Simulation summary

1. SrRh₆SbAs₃ (space group No. 187): r2SCAN E_f -0.65 eV per atom
2. AmAtF (space group No. 129): r2SCAN+rVV10 occupation n_2p per F atom 5.5, F 2p-band center vs. VBM (occupied states) -7.56 eV
3. NaLi₆SbO₆ (space group No. 166): HSE06 theoretical minimum vertical gap between the valence and conduction bands 4.68 eV, theoretical electronic band gap Eg with SOC included 4.68 eV, theoretical minimum direct band gap with spin-orbit coupling 4.68 eV
4. Fe₂PtGe (space group No. 123): r2SCAN log-log slope of magnetic moment versus volume 0.67, bulk modulus under hydrostatic loading 169 GPa